Computed values

Compound  Space group  Method  Remark  Hole mass (harmonic mean over directions) [m_e]
ordered Rb₂K₀.₅Na₀.₅Sb  #187  r2SCAN+D4  doubtful  1.409